First-principles data

non-crystalline HfO2 with 6.7 surface OH groups per square nanometer, reaction O-H* + Hf(NMe2)4 → O-Hf(NMe2)3* + HNMe2 (Hf(NMe2)4 = tetrakis(dimethylamido)hafnium) at a full inhibitor layer of 1,2,4-triazole (bound by triazole + OH* → C2H2N3* + H2O; 4.2 per nm²), less one molecule per cell,, 1.19 nm² periodic slab, gas held at 10 Pa | transition-state theory on optB88-vdW//r2SCAN+rVV10 (remark: not checked against measurements; from a constrained structure, not a true saddle; one patch of a glass that a learned potential made; the top may be a constrained point on the way into the layer; with estimated vibrations) | Arrhenius parameter Ea for the rate constant from the adsorbed state at 250 °C: 0.56 eV | base-10 logarithm of the unimolecular rate constant from the adsorbed state in s⁻¹ at 250 °C: 7.7 | log10 of the back-reaction rate constant in s⁻¹ at 250 °C: 3.1 | lg of the reactive collision probability at the surface at 250 °C: -5.9
native cobalt oxide, modelled as wurtzite CoO(0001) with 5.7 bridging OH/nm², reaction O-H* + HfCl4 → O-HfCl3* + HCl at a full inhibitor layer of acetylacetone (enol) (bound by Hacac + OH* → C5H7O2* + H2O; 2.8 per nm²), 1.40 nm² periodic slab, gas held at 10 Pa | transition-state theory on r2SCAN+rVV10 (remark: not checked against measurements; from a constrained structure, not a true saddle; the products lie above the transition state; with estimated vibrations) | Arrhenius parameter Ea for the rate constant from the adsorbed state at 250 °C: 0.81 eV | log10 of the prefactor of the reaction from the adsorbed state in s⁻¹ at 250 °C: 13.1 | base-10 logarithm of the unimolecular rate constant from the adsorbed state in s⁻¹ at 250 °C: 5.3 | lg of the reactive collision probability at the surface at 250 °C: 0.0
non-crystalline SiO2 with 4.1 surface OH groups per square nanometer, reaction OH* + FC6H4NH2 → C6H5FN* + H2O, 1.45 nm² periodic slab, gas held at 10 Pa | transition-state theory on rev-vdW-DF2//r2SCAN+rVV10 (remark: this method missed its lab check on sticking probabilities; one patch of a glass that a learned potential made; the slab has a lower form) | Arrhenius parameter Ea for the rate constant from the adsorbed state at 250 °C: 1.49 eV | base-10 logarithm of the unimolecular rate constant from the adsorbed state in s⁻¹ at 250 °C: -1.7 | log10 of the back-reaction rate constant in s⁻¹ at 250 °C: 4.3 | lg of the reactive collision probability at the surface at 250 °C: -10.6
bare Mo(110) surface, reaction MoO2Cl2 → MoOCl2* + O* at a full inhibitor layer of butanoic acid (bound by nPrCOOH → C4H7O* + O* + ½ H2; 3.9 per nm²), 1.54 nm² periodic slab, gas held at 10 Pa | transition-state theory on rev-vdW-DF2//r2SCAN+rVV10 (remark: not checked against measurements; a lower path may exist; from a constrained structure, not a true saddle; the inhibitors move aside, over an unknown barrier; the rate leaves out the wait in a deeper state, so may be far too fast; the top may be a constrained point on the way into the layer; with estimated vibrations) | Arrhenius parameter Ea for the rate constant from the adsorbed state at 400 °C: 0.81 eV | base-10 logarithm of the unimolecular rate constant from the adsorbed state in s⁻¹ at 400 °C: 7.8 | log10 of the back-reaction rate constant in s⁻¹ at 400 °C: 0.2 | lg of the reactive collision probability at the surface at 400 °C: -4.9
amorphous Si3N4 with surface densities of 4.3 NH2 and 4.3 NH per nm², reaction N-H* + AlMe2(OiPr) → N-AlMe2* + iPrOH (AlMe2(OiPr) = isopropoxodimethylaluminium), 1.16 nm² periodic slab, gas held at 10 Pa | transition-state theory on r2SCAN+rVV10 (remark: this method missed its lab check on sticking probabilities; a lower path may exist; its edge-sharing tetrahedra may be unusually reactive; one patch of a glass that a learned potential made; the slab has a lower form) | Arrhenius parameter Ea for the rate constant from the adsorbed state at 250 °C: 0.54 eV | log10 of the prefactor of the reaction from the adsorbed state in s⁻¹ at 250 °C: 12.5 | base-10 logarithm of the unimolecular rate constant from the adsorbed state in s⁻¹ at 250 °C: 7.3 | log10 of the back-reaction rate constant in s⁻¹ at 250 °C: 10.4 | lg of the reactive collision probability at the surface at 250 °C: 0.0
hydroxylated m-ZrO2(-111) surface (4.5 bridging OH/nm²), reaction Ru(tmm)(CO)3 → Ru(tmm)(CO)2* + CO (Ru(tmm)(CO)3 = tricarbonyl(trimethylenemethane)ruthenium) at a full inhibitor layer of 3-hexyne (bound by hexyne + H* → C6H11*; 3.0 per nm²), 1.33 nm² periodic slab, gas held at 10 Pa | transition-state theory on HSE06-D3(BJ)//r2SCAN+rVV10 (remark: not checked against measurements; from a constrained structure, not a true saddle; with estimated vibrations) | Arrhenius parameter Ea for the rate constant from the adsorbed state at 250 °C: 4.35 eV | base-10 logarithm of the unimolecular rate constant from the adsorbed state in s⁻¹ at 250 °C: -29.0 | lg of the reactive collision probability at the surface at 250 °C: -43.5
bare Cu(111) surface, reaction RuO4 → RuO4* (between the inhibitors) at a full inhibitor layer of benzenethiol (bound by PhSH → C6H5S* + ½ H2; 5.4 per nm²), less one molecule per cell,, 1.48 nm² periodic slab, gas held at 10 Pa | transition-state theory on optB88-vdW//r2SCAN+rVV10 (remark: not checked against measurements; from a constrained structure, not a true saddle; the adsorbed precursor is ionized, so this holds only at about one per cell; the inhibitors move aside, over an unknown barrier; the top may be a constrained point on the way into the layer; with estimated vibrations) | Arrhenius parameter Ea for the rate constant from the adsorbed state at 250 °C: 0.92 eV | base-10 logarithm of the unimolecular rate constant from the adsorbed state in s⁻¹ at 250 °C: 3.2
Si(100)-(2×1), with one NH2 and one H on each dimer, and every NH2 on the same side of the row, reaction aniline → NHPh* + H* (by N-H scission, opening one of the surface's Si-Si bonds), 1.18 nm² cell, gas at 10 Pa | transition-state theory on r2SCAN+rVV10 (remark: this method missed its lab check on sticking probabilities; the saddle covers only part of the step) | Arrhenius parameter Ea for the rate constant from the adsorbed state at 250 °C: 1.19 eV | log10 of the prefactor of the reaction from the adsorbed state in s⁻¹ at 250 °C: 11.2 | base-10 logarithm of the unimolecular rate constant from the adsorbed state in s⁻¹ at 250 °C: -0.3 | log10 of the back-reaction rate constant in s⁻¹ at 250 °C: -0.6 | lg(rf / s⁻¹) per site, reverse reaction excluded, T = 250 °C: -7.6
bare Ru(0001) surface, reaction Ru(dmbd)(CO)3 → Ru(dmbd)(CO)2* + CO* (Ru(dmbd)(CO)3 = tricarbonyl(2,3-dimethylbutadiene)ruthenium) at a full inhibitor layer of ethanol (bound by EtOH → C2H5O* + ½ H2; 5.7 per nm²), 1.57 nm² periodic slab, gas held at 10 Pa | transition-state theory on r2SCAN+rVV10 (remark: not checked against measurements; from a constrained structure, not a true saddle; the inhibitors move aside, over an unknown barrier; the top may be a constrained point on the way into the layer; with estimated vibrations) | Arrhenius parameter Ea for the rate constant from the adsorbed state at 250 °C: 1.19 eV | log10 of the prefactor of the reaction from the adsorbed state in s⁻¹ at 250 °C: 12.1 | base-10 logarithm of the unimolecular rate constant from the adsorbed state in s⁻¹ at 250 °C: 0.7 | log10 of the back-reaction rate constant in s⁻¹ at 250 °C: -6.8 | lg of the reactive collision probability at the surface at 250 °C: -14.1
non-crystalline Al2O3 with 7.2 surface OH groups per square nanometer, reaction O-H* + MoCl5 → O-MoCl4* + HCl at a full inhibitor layer of butanoic acid (bound by nPrCOOH + OH* → C4H7O2* + H2O; 4.5 per nm²), less one molecule per cell,, 1.11 nm² periodic slab, gas held at 10 Pa | transition-state theory on rev-vdW-DF2//r2SCAN+rVV10 (remark: not checked against measurements; an unconfirmed saddle; one patch of a glass that a learned potential made; the reference layer relaxed to a lower form; the slab has a lower form; with estimated vibrations) | Arrhenius parameter Ea for the rate constant from the adsorbed state at 400 °C: 1.94 eV | base-10 logarithm of the unimolecular rate constant from the adsorbed state in s⁻¹ at 400 °C: -1.3 | lg of the reactive collision probability at the surface at 400 °C: -9.5
TiN (100), bare, reaction [C4H10O3P]* + Ru(chd)(CO)3 → [C4H10O3P]Ru(chd)(CO)2* + CO (Ru(chd)(CO)3 = tricarbonyl(1,3-cyclohexadiene)ruthenium) at a full inhibitor layer of butylphosphonic acid (bound by BuPO3H2 → PC4H10O3* + ½ H2; 5.6 per nm²), 1.78 nm² periodic slab, gas held at 10 Pa | transition-state theory on rev-vdW-DF2//r2SCAN+rVV10 (remark: not checked against measurements; from a constrained structure, not a true saddle; its electronic state is in doubt; with estimated vibrations) | Arrhenius parameter Ea for the rate constant from the adsorbed state at 250 °C: 8.33 eV | base-10 logarithm of the unimolecular rate constant from the adsorbed state in s⁻¹ at 250 °C: -68.9
bare W(110) surface, reaction MoCl5 → MoCl4* + Cl* at a full inhibitor layer of benzotriazole (bound by benzotriazole → C6H5N3*; 2.0 per nm²), less one molecule per cell,, 1.48 nm² periodic slab, gas held at 10 Pa | transition-state theory on optB88-vdW//r2SCAN+rVV10 (remark: not checked against measurements; with estimated vibrations) | Arrhenius parameter Ea for the rate constant from the adsorbed state at 400 °C: 0.27 eV | base-10 logarithm of the unimolecular rate constant from the adsorbed state in s⁻¹ at 400 °C: 11.2 | log10 of the back-reaction rate constant in s⁻¹ at 400 °C: 11.5 | lg(rf / s⁻¹) per site, reverse reaction excluded, T = 400 °C: 4.1